{"compound": "orthorhombic PdNiAg₂", "space_group": "Pmmm", "system": "magnetic moments reversed on every other (001) plane", "method": "PBEsol", "remark": "doubtful: it includes the strain energy of another functional's geometry", "E − E(FM start) [meV per Ni atom]": -3.41}
{"compound": "monoclinic Pd₂Ni₃", "space_group": "C2/m", "system": "NM calculation", "method": "revPBE", "remark": "doubtful: it includes the strain energy of another functional's geometry", "E − E(FM start) [meV per Ni atom]": 88.04}
{"compound": "ZnNi₂O₄ spinel", "system": "NM calculation", "method": "PBEsol", "E − E(FM start) [meV per Ni atom]": 82.02}
{"compound": "rhombohedral Ni₃SO₆", "space_group": "R3", "system": "magnetic moments reversed on every other (101̄0) plane", "method": "PBEsol+U", "remark": "doubtful: it includes the strain energy of another functional's geometry", "E − E(FM start) [meV per Ni atom]": 44.95}
{"compound": "cubic nickel orthogermanate", "space_group": "Fd3̄m", "system": "NM calculation", "method": "LDA", "remark": "doubtful: it includes the strain energy of another functional's geometry", "E − E(FM start) [meV per Ni atom]": 427.2}
{"compound": "fcc nickel", "system": "magnetic moments reversed on every other (111) plane", "method": "LDA", "remark": "doubtful: it includes the strain energy of another functional's geometry", "E − E(FM start) [meV per Ni atom]": 42.44}